Calculated properties

rhombohedral BaO3Ti, arsenic atom occupying an oxygen lattice site (AsO), chemical potentials referenced to the elemental phases by DFT-HSE06 (remark: an unsure finite-size correction; not checked against measurements) => formation energy (charge +7, Fermi level at VBM) -6.11 eV
underdense amorphous InGaZnO4 of density 4.75 g/cm³, O atom (bonded to 2 In and 1 Ga; 3.39 Å from the defect) at an O vacancy (charge 0; the missing O was bonded to 2 In and 1 Ga; nearest metals Ga at 1.4 Å, In at 2.0 Å, In at 2.0 Å, Ga at 3.1 Å and Zn at 3.1 Å) by HSE06 on r²SCAN geometries (remark: such values missed their lab check; a learned potential made the glass) => electric quadrupole coupling constant C_Q of the O-17 nucleus 4.53 MHz
aqueous cleavage of the Si-O bond of Si(OH)3-OC2H5 (a cluster model of deposited SiO2) by HF with H3O⁺, 3 additional explicit water molecules, 1 M preassociated etchant, associative pathway by LC-ωPBE-D3(BJ)/SMD//B3LYP-D4 (remark: this method missed its lab check; the change with temperature is unreliable) => log10 of the reaction rate per bond in 1/s from the Eyring equation at 80 °C with the preassociated etchant complex at 1 M 1.6
Hf(NMe2)4 adsorbed on hydroxylated monoclinic ZrO2(-111), with 2.3 terminal OH, 2.3 bridging OH and 2.3 H2O per nm², 0.75 intact molecules per nm² by r²SCAN+rVV10 (remark: partly dissociated, with a bond stretched by over 18%; at best metastable, as a reacted form is lower in r2SCAN+rVV10; a bond of the surface opens) => Bader charge on the adsorbate (net, positive for electron loss) 0.12 e, change in vacuum level on adsorption -0.21 eV
aqueous oxidation of the Si-Si bond of Si(OH)3-SiH2CH3 (a cluster model of carbon-doped silicon) by peracetic acid, stepwise oxidation mechanism, 3 additional explicit waters, etchant concentration 1 mol/L by ωB97M-V/SMD//B3LYP-D4 (remark: this method missed its lab check) => reactant complex (RC) electronic energy relative to infinitely separated reactants -38.9 kJ mol⁻¹, electronic energy of the first transition structure (Si–O formation accompanied by H transfer) measured from the reactants at infinite separation 11.0 kJ mol⁻¹, electronic energy of the first intermediate (adduct) relative to the separated reactants 0.3 kJ mol⁻¹, electronic energy change from the isolated reactants to transition state 2 (hydrogen transfer) -0.7 kJ mol⁻¹, ΔEel(separated reactants → adduct IM2) -15.7 kJ mol⁻¹, electronic energy of the third transition state relative to the separated reactants (Si-O forms, Si-Si breaks, O-O breaks and H transfer) 12.7 kJ/mol
Si-rich a-SiN:H with 13 at.% H (Si52N56H16 model), one H2 molecule by r²SCAN on r²SCAN+rVV10 geometries (remark: not checked against measurements; the glass is a bond-switching model; in some cells what the saddle joins is unconfirmed, or a lower path may be missing, or the top is approximate, as no saddle converged) => gas permeation barrier, taken as the maximum insertion energy along the easiest path through the glass with respect to the free gas (median of 5 supercells) 1.69 eV, activation energy for diffusion, from the most stable site to the top of the easiest path through the glass (median of 5 cells) 1.56 eV
pristine Pt(111), ordered monolayer of the carboxylic acid C11H5F17O2 (R-COOH → RCOO* + ½ H2, R = 1H,1H,2H,2H-perfluorodecyl), 2.5 molecules per square nanometre, with 1 in the computational cell by optB88-vdW on rev-vdW-DF2 geometries (remark: this kind of calculation missed its lab check; such changes were mostly too negative; noisy by about 0.05 eV) => work function shift relative to the uncoated surface 0.05 eV
SiH2I2 adsorbed on Si-terminated NbSi2(10-12) precovered with 9.1 Cl per nm², 1.53 nm² cell by RPBE//rev-vdW-DF2 (remark: the same calculation in rev-vdW-DF2 missed its lab check on clean surfaces; the surface itself rearranges; the layer rearranges into a lower form than its reference; it may split as it lands; the layer has a lower arrangement that the search missed; the search may have missed a lower arrangement of the layer; may include a further rebuilding of the surface) => adsorption energy ΔE_ads (exothermic negative) 0.27 eV